Computed values

Ag₂Cu₂Cd₂SnGeSe₈ (C2)
functional: vdW-DF-cx
remark: doubtful: it includes the strain energy of another functional's geometry
energy of mixing from AgCuCdGeSe4 and AgCuCdSnSe4 in the I-4 structure: 2.069 meV/atom